First-principles data

potassium iodide [No. 221] by r2SCAN with spin–orbit coupling -> VB spin splitting 0.00 meV, valence-band spin-splitting strength αv 0.00 eV Å, spin splitting of the conduction band 0.00 meV, k-linear conduction-band spin-splitting coefficient 0.00 eV Å
C₁₅H₁₉NO₂S [No. 2] by r2SCAN with spin–orbit coupling -> VB spin splitting 0.00 meV, valence-band spin-splitting strength αv 0.00 eV Å, spin splitting of the conduction band 0.00 meV, k-linear conduction-band spin-splitting coefficient 0.00 eV Å
Na8Bi2Te [Immm] by r2SCAN with spin–orbit coupling -> VB spin splitting 0.00 meV, valence-band spin-splitting strength αv 0.00 eV Å, spin splitting of the conduction band 0.00 meV, k-linear conduction-band spin-splitting coefficient 0.00 eV Å
Cl₆TlY [No. 148] by r2SCAN with spin–orbit coupling -> VB spin splitting 0.00 meV, valence-band spin-splitting strength αv 0.00 eV Å, spin splitting of the conduction band 0.00 meV, k-linear conduction-band spin-splitting coefficient 0.00 eV Å